First-principles data

## interstitial indium near the interface between amorphous HfO2 and the underlying amorphous In3GaZn2O8, 1.0 Å into the amorphous HfO2 from interface 1, bonded to 4 O at charge +3, bonded to 1 In + 3 O at charge +1
HSE06 hybrid DFT results
remark: one site in one model; includes a wider rearrangement of the stack; not converged with the cell's size; this method missed its lab check
defect level (+3/+1) above E_V of a-In3GaZn2O8: 1.73 eV
energy from the +3/+1 transition level up to the amorphous In3GaZn2O8 CBM: 0.53 eV
defect level (+3/+1) above E_V of a-HfO2: 2.15 eV
energy from the +3/+1 transition level up to the amorphous HfO2 CBM: 3.40 eV

## α-quartz SiO2(0001), 9.7 geminal silanols/nm², after OH → F exchange of 6.3 per nm², one impact of a neutral 25 eV Ar atom, along the surface normal, projectile path 0.42 Å from F at the top and 1.70 Å from H 0.1 Å down from the top, 0 K slab, depths from the highest atom of the host, negative above it
r2SCAN molecular dynamics results
remark: the total energy wasn't well conserved; one trajectory, not a mean
instantaneous slab kinetic energy (t = 71.2 fs): 7.61 eV
instantaneous slab kinetic energy (t = 111.7 fs): 9.43 eV
instantaneous slab kinetic energy (t = 152.2 fs): 8.82 eV
instantaneous slab kinetic energy (t = 233.2 fs): 6.91 eV
instantaneous slab kinetic energy (t = 273.7 fs): 6.28 eV
instantaneous slab kinetic energy (t = 314.2 fs): 5.82 eV

## 4H-silicon carbide, substitutional calcium impurity at the silicon site (Ca(Si)), 4H polytype, charge +1, spin 3/2, on the quasi-cubic site of Si, about Cs symmetry, nucleus: C with 4 Si at 1.88 to 1.89 Å, 2.86 Å from the atom with the most spin, mean of 2 alike
HSE06 hybrid DFT results
remark: a state with opposed spins is lower; the ground state is unsure
principal ¹³C hyperfine coupling constant of smallest magnitude: 2.72 MHz
principal ¹³C hyperfine coupling constant of intermediate magnitude: 2.87 MHz
largest-magnitude principal value of the ¹³C hyperfine tensor: 8.90 MHz
core-polarization contribution to the ¹³C isotropic hyperfine coupling constant: -2.11 MHz

## GaN with dual cation substitution by Li (12.5%) and Hf (25%) in the layered-hexagonal (h-BN-type) phase, layers held planar, σ = 0, single SQS configuration, Ga30Hf12Li6N48
r2SCAN+rVV10 results
remark: the same calculation in HSE06 missed its lab check
theoretical VBM–CBM gap (counting any defect levels): 1.81 eV

## VN (P-6m2, no. 187), gold-for-nitrogen substitution, Δμi ≤ 0 and vacancy E_f ≥ 0 as the only bounds on the rich limits, no limits from other compounds
PBEsol on r2SCAN geometries results
remark: not checked against measurements
solution energy of Au under V-rich conditions, relative to bulk Au: 9.12 eV
solution energy of Au under N-rich conditions, relative to bulk Au: 11.88 eV

## GaF3(01-12) carrying one additional GaF3 formula unit, reaction GaBr2* + F* → GaFBr2(g) at the added Ga atom (originally bonded to 6 F), 2.01 nm² surface cell
ωB97M-V//r2SCAN+rVV10 results
remark: not checked against measurements; a state may be metastable
desorption energy of the etching product: 2.49 eV

## amorphous Ga-Zn-O with Ga:Zn = 1:5, O atom (bonded to 4 Zn; 3.87 Å from the defect) at interstitial H (charge +1; as a hydroxyl; nearest metals Zn at 2.3 Å, Zn at 2.3 Å, Zn at 2.4 Å, Zn at 2.6 Å and Zn at 2.9 Å)
r2SCAN meta-GGA results
remark: such values missed their lab check; a learned potential made the glass
nuclear quadrupole coupling constant C_Q of ¹⁷O: -1.82 MHz
electric field gradient asymmetry parameter: 0.75

## gaseous Co(MeCp)(C4H6)⁺, doublet, cation of: (butadiene)(methylcyclopentadienyl)cobalt
ωB97X-D3(BJ) results
q_Hirshfeld(Co): 0.21 e
MeCp Hirshfeld charge: 0.37 e
Hirshfeld charge on the butadiene ligand: 0.42 e
Hirshfeld atomic spin population of cobalt: 0.97
net spin on the CH₃C₅H₄ ligand in the Hirshfeld scheme: 0.00
Hirshfeld spin population on the butadiene ligand: 0.04

## CuAu-I ordered InGaAs2 (P-4m2), Zn on Ga's site next to a vacancy of As, In and Ga in alternate (001) planes (the real alloy is mostly random), charge 0
r2SCAN meta-GGA results
remark: such values missed their lab check, which had only other elements; one k-point can split like atoms by about 0.3 eV
mean initial-state In 3d binding energy shift of 2 atoms at 3.0 Å from the defect centre, relative to the pristine crystal: 0.35 eV
defect-induced change in the 2p binding energy of one gallium atom 3.9 Å from the center of the defect (initial-state model, relative to the perfect crystal): 0.52 eV
mean initial-state Ga 2p binding energy shift of 2 atoms at 4.2 Å from the defect centre, relative to the pristine crystal: -0.07 eV
mean initial-state In 3d binding energy shift of 2 atoms at 5.0 Å from the defect centre, relative to the pristine crystal: -0.03 eV
defect-induced change in the 2p binding energy of one gallium atom 5.0 Å from the center of the defect (initial-state model, relative to the perfect crystal): -0.14 eV

## the reaction Si2Cl6* → SiCl2SiCl3* + Cl* on Si-terminated tetragonal MoSi2(112) precovered with 16.9 Si per nm², 1.24 nm² cell
harmonic transition-state theory on RPBE//rev-vdW-DF2 results
remark: the layer has a lower arrangement that the search missed; the surface itself rearranges; counts from the reactant's rearranged layer; DFT didn't follow the whole path; may be too fast, as any rise to the separated fragments isn't counted
log10 γ at 300 °C, γ = reaction probability per gas-surface collision: -16.3

## amorphous Ga-Zn-O with Ga:Zn = 1:1, O atom (neighbours Ga at 1.85 Å (which has 4 O), Ga at 1.86 Å (5 O), Zn at 2.00 Å (4 O); 1.65 Å from the defect) at an O vacancy (charge +2; the missing O was bonded to 2 Ga and 1 Zn; nearest metals Zn at 1.8 Å, Ga at 2.0 Å, Ga at 2.4 Å, Ga at 3.0 Å and Zn at 3.2 Å), broadening = 1 eV, energy calibrated to expt. ZnO peak
r2SCAN with a full core hole results
remark: such values missed their lab check; a learned potential made the glass
photon energy at which the O K-edge absorption cross section first reaches 0.25 Mb: 532.46 eV
centroid energy of the O K-edge absorption spectrum between 528 and 548 eV: 538.83 eV
position of the 1st of 2 absorption peaks at the O K edge: 533.9 eV
O K-edge absorption peak energy (2nd of 2 peaks): 539.6 eV

## N-for-O substitution in amorphous In-Ga oxide with 1 In to every 5 Ga, site-averaged value
HSE06 (relaxed in HSE06) results
remark: a learned potential made the glass; not checked against measurements, and a related check on crystals missed
effective electron–electron correlation energy U: 0.14 eV

## surface reaction CH3CH2OH_ads → CH3CH2O_ads + H_ads on Rh(111) with 3.0 × 10¹⁴ cm⁻² of preadsorbed CH2CHCH2, surface cell area 1.01 nm²
RPBE//rev-vdW-DF2 results
remark: the reactant is unbound in this method, so this means little
E_TS − E_IS, with the adsorbed reactant as initial state: 1.01 eV

## HfZrO4 (Pc), Al on Hf's site next to La on Hf's site, polar orthorhombic phase, Hf and Zr in alternate (001) planes, charge -1, spin 1/2, about C1 symmetry, nucleus: Zr with 7 O at 2.02 to 2.28 Å, 2.28 Å from the atom with the most spin
r2SCAN on HSE06 geometries results
remark: this charge is never the stable one; the isotropic part lacks core polarization; in a test radical the isotropic part was over 25% off the all-electron value
⁹¹Zr dipolar hyperfine term T (A∥ = a_iso + 2T): 0.37 MHz

## monoclinic gallium oxide, substitutional gold impurity at the gallium site (Au(Ga)), charge +1, spin 1/2, on the Ga site with 6 O at a mean 2.00 Å, about C1 symmetry, nucleus: O with 2 Ga at 1.87 to 2.00 Å and 1 Au at 2.00 Å, 2.0 Å from the atom with the most spin
r2SCAN on HSE06 geometries results
Voronoi spin population of the atom: 0.031 electrons

## amorphous Ga-Zn-O with Ga:Zn = 5:1, Ga atom (neighbours O at 1.82, 1.86, 1.88 and 1.92 Å; nearest metal Zn at 2.94 Å; 3.13 Å from the defect) at interstitial H (charge +1; as a hydroxyl; nearest metals Ga at 2.4 Å, Zn at 2.6 Å, Ga at 2.6 Å, Zn at 3.1 Å and Ga at 3.1 Å)
r2SCAN meta-GGA results
remark: not checked against measurements; a learned potential made the glass; includes a lasting rearrangement of the glass; without the cell's charged background, about 0.2 eV higher per unit of positive charge; with the core hole its sign may differ
initial-state ΔBE(Ga 1s) vs. the Ga mean in the defect-free film: 0.27 eV
initial-state Ga 1s core-level shift (CLS) from the same atom's binding energy in the pristine structure: 0.26 eV

## bare Ge(100), with buckled dimers (p(2×2)), Al atom (in CH3Al; bonded to C, and to 3 Ge of the surface) of the adsorbed product of the step AlMe2* → AlMe* + Me* (earlier: AlMe3 monomer dissociates at its bond to Me), coverage 0.78 per nm²
PBEsol ΔSCF on r2SCAN+rVV10 geometries results
remark: its lab check passed, but had no case like this; its calibration, in a metal, may not carry over; the product may have lower forms
BE(Al 2p3/2) relative to E_vac of the surface prior to adsorption (single-line experimental calibration): 77.76 eV

## single Pd atom adsorbed at a close-packed step of Cu(100)
RPBE results
E(step foot) − E(terrace): -0.345 eV

## hydroxyl-covered wurtzite-type ZnO(0001) bearing 5.6 bridge-bonded OH groups per square nanometer, Cl atom (in Cl4Ta; bonded to Ta; Cl-Ta 2.33 Å; one of 2 alike) of reacted TaCl5 (split into Cl4Ta (on O and Zn) and Cl (on Zn)), adsorbate coverage of 0.92 per nm²
r2SCAN ΔSCF on r2SCAN+rVV10 geometries results
remark: its lab check passed, but had no case like this; the slab has an unscreened polarization field; the slab's own field lowers the top's lines by roughly 0.2 eV against the substrate's; other products may be lower
BE(Cl 2p3/2) relative to E_vac of the surface prior to adsorption (single-line experimental calibration): 201.89 eV

## reaction Ru(acac)2(CO)2* + O* → Ru(acac)2(CO)* + CO2* on Ru(10-15) precovered with 5.9 O per nm², 1.69 nm² cell, acac: acetylacetonate
rev-vdW-DF2 results
remark: this method missed its lab check on clean surfaces' barriers; the layer rearranges into a higher form than its reference, and a lower one may exist; the search may have missed a lower arrangement of the layer; the barrier may be too low, as DFT didn't follow the whole path; DFT didn't follow the whole path
energy barrier measured from the isolated adsorbed reactants: 1.86 eV

## AlN (P63mc), ordered alloy with B on 1 of 2 Al sites, wurtzite structure, neutral AlBN2 cell of symmetry Cm, B fills whole (0001) planes
r2SCAN meta-GGA results
remark: B has broken a bond, so the cell is no longer wurtzite; good to about 1 Å³
ΔV per B atom vs. the undoped host: -5.7 Å^3

## antiparallel bilayer of CdI2-type ZnBr2 on SnS2 sliding from AbC AcB to AbC BaC stacking, registry given bottom first, anions in caps, strained to a shared lattice constant a
r2SCAN+rVV10 results
remark: not checked against measurements
interlayer sliding energy barrier E_b from AbC AcB stacking order: 12.99 meV per unit cell
sliding barrier normalized by interface area, out of AbC AcB stacking: 1.107 meV/Å^2
interlayer sliding energy barrier E_b from AbC BaC stacking order: 12.26 meV per unit cell

## amorphous In-Ga-Zn oxide (In:Ga:Zn = 1:1:2), In atom (neighbours O at 2.08, 2.08, 2.21, 2.24, 2.32 and 2.45 Å; nearest metal Zn at 2.96 Å; 7.18 Å from the defect) at an O vacancy holding one H (charge 0; as H on metal; the missing O was bonded to 2 Ga and 1 Zn; nearest metals Ga at 1.5 Å, Zn at 2.0 Å, In at 3.0 Å, Zn at 3.2 Å and Zn at 3.3 Å)
HSE06 on r2SCAN geometries results
remark: a learned potential made the glass; this form is never the stable one in HSE06
s-projected atomic spin population (PAW sphere): 0.002 electrons
n_p↑ − n_p↓ within the atomic PAW sphere: 0.001 electrons
d spin density integrated over the atom's PAW sphere: 0.001 electrons

## SiH2I on Ni/Si-terminated NiSi(111) with 8.6 preadsorbed CO per nm², surface cell area 1.16 nm²
rev-vdW-DF2 results
remark: this method missed its lab check on clean surfaces; the surface itself rearranges; the layer rearranges into a higher form than its reference, and a lower one may exist
reaction energy to form it from the gases SiH4, HI and H2: -1.03 eV
weakening of adsorption relative to the clean surface (positive if weaker): 0.80 eV